DFT results

crystal	space group	case	theory	remark	result
In2Al3P5	I-4m2	-	DFT-r2SCAN	-	lattice parameter a 3.989 Å; lattice constant c 28.27 Å
RuPt	P4/nmm	(110) surface, 7.6 Å film	DFT-PBEsol	-	density of states within about 0.2 eV of the Fermi energy 1.157 states/eV per atom
Pb4 S1 Se4 Sn1 (110) surface	I4/m, No. 87	13.5 Å slab	DFT-HSE06	-	average nearest-neighbor distance 2.829 Å; vertical distance between the film's topmost and bottommost nuclei 12.01 Å; minimum atomic pair distance r_min 2.750 Å
La1 O12 Ta4	Im-3m, No. 229	neutral point defect H_i, 34-atom supercell, elemental reference states	DFT-r2SCAN	-	formation energy 2.6 eV
ordered In0.625Al0.375As0.75Sb0.25	P1, No. 1	neutral point defect Sb_In (site 5 of 5), 32-atom supercell	DFT-r2SCAN	-	average nearest-neighbor outward relaxation at the defect site 0.128 Å; largest displacement of a host atom 0.231 Å
BaV2O6	P21/c	(010) surface, 7.9 Å film	DFT-PBEsol	-	surface energy per unit area 0.6 J/m2
RbGaSbH	P3m1	(11-20) surface, 4.4 Å film	DFT-PBEsol	-	ionization potential 4.1 eV
γ-LiFeO2	I41/amd	(001) surface, 4.1 Å film	DFT-r2SCAN	doubtful	vacuum work function 4.9 eV
AlBNP	P3m1	Zn substituting for B, 1 in 9	DSH	doubtful	net spin magnetisation per cell 0.000 μB; highest spin magnetic moment among all atomic sites 0.000 μB
B2 VRu	Pm-3m	Ge substituting for V, 6.25% Ge	mBEEF	doubtful: the cells may be in different spin or electronic states, so their differences needn't come from the stated change	density of states within about 0.4 eV of the Fermi energy 0.848 states/eV per atom
Cs1 Hg2 Se4 Tl1	I222, No. 23	-	PBEsol+D3(BJ)	-	E_onset (α = 10 μm⁻¹) 1.938 eV; optical reflectivity at a wavelength of 589 nm 37.58 %; refractive index at 589 nm 3.887; Im(ñ) at 589 nm 1.014; refractive index at 193 nm 1.718; Im(ñ) at 193 nm 1.569
Ir6 La2 Zn1	P-3m1, No. 164	-	vdW-DF-cx	doubtful: it includes the strain energy of another functional's geometry	ΔE_f -0.3 eV/atom